Calculated properties

6-cation-layer brookite TiO2(001) slab in vacuum, Miller indices referred to a 9.2 × 5.4 × 5.1 Å cell, 2 NH3 adsorbed per 50 Å² surface cell on each side by PBEsol on r²SCAN+rVV10 geometries (remark: not checked against measurements; these methods wrongly put other TiO2 phases below rutile) => total energy referenced to the bulk P42/mnm rutile phase and isolated NH3 molecules (T = 0 K) 58.1 meV per cation, E_bulk(parent crystal) − E_bulk(rutile, P42/mnm) -41.9 meV per cation